Computed values

alpha-MoO3 (space group Pnma), Au on Mo's site
functional: HSE06 hybrid DFT
zero phonon line (electron capture at charge +1): 2.46 eV
relaxation energy (electron capture at charge +1): 0.84 eV
mean phonon energy (electron capture at charge +1): 77 meV
lower bound on the Huang Rhys factor (electron capture at charge +1): 10.9
classical barrier to nonradiative capture (electron capture at charge +1): 0.79 eV
emission peak if radiative (electron capture at charge +1): 1.62 eV

amorphous multicomponent oxide with In, Ga and Zn cations in a mole ratio of 1:1:2, O atom (bonded to 1 In and 2 Ga at 1.81 to 2.19 Å), pristine, quenched model 8
functional: r2SCAN meta-GGA
remark: such values missed their lab check; a learned potential made the glass
quadrupole coupling C_Q of ¹⁷O: 5.64 MHz
field-gradient asymmetry η: 0.47

α-cristobalite SiO2(101) with 4.9 single silanols per nm², band of the antisymmetric C-H stretch of CH3 bonded to Si (6 modes per cell) at the reacting site before the step O-SiMe3* + SiH2(NEt2)2 → O-SiH2(NEt2)* + SiMe3(NEt2) (earlier: SiMe3(NMe2) binds at O-H and loses NMe2 as HNMe2), 1.6 nm² cell
functional: rev-vdW-DF2
mean length of the stretching bonds: 1.103 Å

thermal ALD of Ni on Ni(111) from Ni(acac)2, then (CH3)2NNH2, doses: 10 Pa for 2 s then 100 Pa for 10 s, with 5 s purges, acac: acetylacetonate
functional: a mean-field microkinetic model on RPBE//rev-vdW-DF2 (worse than guessing on published processes)
remark: this model missed its lab check; the model has no sink for the precursor's carbon, so any that stays limits growth; no growth of Ni; that may be false, as this functional puts deposition too far uphill
net Ni growth per cycle (100 °C): 0.00 atoms/nm²
net Ni growth per cycle (200 °C): 0.00 atoms/nm²
net Ni growth per cycle (300 °C): 0.00 atoms/nm²
net Ni growth per cycle (400 °C): 0.00 atoms/nm²

wurtzite GaN, point defect Sr$_{\mathrm{Ga}}$, charge q = +1, electron spin 1, symmetry ≈ Cs
functional: DD-PBE0 on HSE06 geometries
net spin on all the Ga atoms: -0.03 electrons
net spin on all the N atoms: 1.94 electrons
net spin on all the Sr atoms: 0.09 electrons

polar orthorhombic (Pca21) HfO2 with Lu on 6.25% of the cation sites and compensating vacancies on 1.56% of the O sites, (001) film at 0% biaxial strain, one quasi-random Hf30Lu2O63 cell, uniform polarization reversal with oxygen crossing the cation planes, through Pbcm
functional: r2SCAN+rVV10
remark: not checked against measurements
switching barrier: 170.8 meV per formula unit
energy of the reversed state relative to the start, with the dopants left in place: 2.5 meV per formula unit
spontaneous polarization (half the charge switched along c): 67.2 μC/cm²

fluorinated m-ZrO$_{2}$ (001) with bridging F at 7.5 per nm², recoil ejection of O from the surface, O sitting 1.75 Å below the top atom, 3-fold coordinated to substrate Zr, kicked straight out along the normal, lateral cell area 1.07 nm², 0 K
functional: r2SCAN meta-GGA
remark: not checked against measurements
frozen-atom removal energy (to take neutral O far away with every atom frozen): 9.64 eV

SiH3CH3 adsorbed on Si-terminated C54-TiSi2(111) precovered with 3.9 (Cp) per nm², 1.82 nm² of surface per periodic cell
functional: rev-vdW-DF2
remark: this method missed its lab check on clean surfaces; the layer has a lower arrangement that the search missed; the clean surface's cell may differ in width; it binds differently on the clean surface
change in adsorption energy from the clean surface (positive if weaker): 0.10 eV

c-[CH(O)CHCH$_{2}$CH$_{2}$CHCH]* + O* → c-[CH(O)CHCHCH$_{2}$CHCH]* + OH* on Ir(100)
functional: rev-vdW-DF2
remark: not checked against measurements
reaction energy (each species adsorbed separately): -0.58 eV

(OH + H)/AlN(10$\bar{1}$0) (1 OH per top Al site, 1 H per top N site), etch step *Al + *OH + HF(g) + H2O(g) → *Al-F + H2O(g) + H2O(g) (HF turning OH into H2O, with H2O as the proton's relay), computational cell spanning 0.93 nm² in the surface plane
functional: transition-state theory on rev-vdW-DF2//r2SCAN+rVV10
remark: not checked against measurements; the products lie above the transition state; the surface is metastable, as it has a lower form
log10 of the rate constant of crossing the barrier in s⁻¹ (from the adsorbed state, 25 °C): 7.6
log10 of the rate constant of crossing the barrier in s⁻¹ (from the adsorbed state, 250 °C): 9.6
log10 of the rate constant of crossing the barrier in s⁻¹ (from the adsorbed state, 600 °C): 10.7

glassy InGaZnO$_{4}$, Zn atom (bonded to 4 O; 3.87 Å from the defect) at an O vacancy holding two H (charge 0; as one H on metal and a hydroxyl; the missing O was bonded to 3 In; nearest metals In at 2.0 Å, In at 2.2 Å, In at 2.3 Å, Zn at 3.0 Å and In at 3.2 Å)
functional: HSE06 on r2SCAN geometries
remark: such values missed their lab check; a learned potential made the glass; includes a lasting rearrangement of the glass
quadrupole coupling C_Q of ⁶⁷Zn: 30.9 MHz

amorphous HfO$_{2}$ layer between (001)-oriented Ti$_{3}$AlC electrodes, Al atom (bonded to 1 O at 1.84 Å and 8 Ti at 2.67 to 3.21 Å; bonded to the added O; 4.1 Å into the electrode from the electrode's outer plane) at interstitial O (4.0 Å into the electrode from the electrode's outer plane) in a stack
functional: r2SCAN meta-GGA
remark: one small model of the interface; the stack's own moments are left out
Bader charge of Al (ground state): -0.48 e